DFT results

LDA run on In5Al (Fmmm, #69), neutral indium-site vacancy (VIn) (10-fold site), 24-atom cell finished: N(E) within ~0.4 eV of E_F = 0.481 states/eV per atom
GGA-PBEsol run on ZrTiF6 (R-3m), Sc substituting for Zr, 1 in 4 finished: N(E) within ~0.4 eV of E_F = 0.477 states/eV per atom, total magnetization of the cell = 0.000 Bohr magnetons, max. atomic spin moment m_s = 1.131 Bohr magnetons